Simulation summary

Crystal & Symmetry & System & Method & Remark & Electron affinity [eV] \\
\hline
Rb2PdSe2 (100) surface & #71 & 3.8 Å film & hybrid DFT (HSE06) & - & 3.36 \\
Bi3InSb2Te9 & - & sheet & vdW-DF-cx & doubtful & 4.61 \\
Li2HCl (11-20) surface & #166 & 8.3 Å film & r2SCAN+D3(BJ) & - & 1.35 \\
N2S3Cl2 & - & ultrathin sheet & HISS & doubtful & 4.10 \\
Pb2Sn2SeTe3 & C2/m & (010) surface, 8.9 Å film & r2SCAN+rVV10 & - & 3.79 \\
vacancy-ordered double perovskite K2TiCl6 (111) surface & - & 5.6 Å film & DFT (r2SCAN) & - & 4.63 \\
BiRhBr6 & C2 & sheet, 2 layers & r2SCAN+rVV10 & - & 4.88 \\
RbLaS2 (11-20) surface & #166 & 6.4 Å film & DFT (r2SCAN) & - & 1.88 \\
MgHg2Te3 (100) surface & #36 & 6.9 Å film & DFT (LDA) & - & 3.98 \\
Al2BP2As (11-20) surface & #156 & 3.7 Å film & TPSS & - & 3.86 \\
Li2O & - & (311)-oriented slab, about 14 Å thick, with Ag for the outermost Li & DFT (r2SCAN) & - & 3.45 \\
CsTlTe (11-20) surface & #156 & 12.4 Å film & DFT (r2SCAN) & - & 2.55 \\
CsNiBr3 (11-20) surface & #194 & 11.1 Å film & DFT-PBEsol & - & 4.77 \\
Cu2CrS4 & #121 & ultrathin sheet, 1 layer & hybrid DFT (HSE06) & - & 4.73 \\
Mg2GeO4 & Pbam & (010) surface, 13.5 Å film & hybrid DFT (HSE06) & - & 2.43 \\
CaIr2O6 (10-11) surface & #162 & 6.6 Å film & DFT (r2SCAN) & doubtful & 5.04 \\